| formula | symmetry | case | method | remark | result |
|---|---|---|---|---|---|
| Mo3Si | Pm-3n | He trapped at a vacancy of Mo, He next to 2 Mo and 4 Si | r²SCAN | - | Bader charge of He -0.10 e; Bader volume of He 5.0 Å³ |
| Y2O3 (amorphous) | - | one He atom, static geometry at the minimum-energy site of one simulation cell, centre 2.25 Å from the closest atom of the guest-free glass, closest contact He···Y = 2.32 Å | r2SCAN+rVV10 | a learned potential made the glass | Bader charge of He -0.04 e; largest displacement of an atom of the glass 0.27 Å; strain energy of the glass 0.04 eV |
| AlTiN2 | I41/amd, no. 141 | migration of the He interstitial, highest-energy transition state of 3D migration, He with 1 Al and 1 N neighbors, host Al off-site | r²SCAN | - | Bader charge of He -0.11 e; Bader volume of He 3.4 Å³ |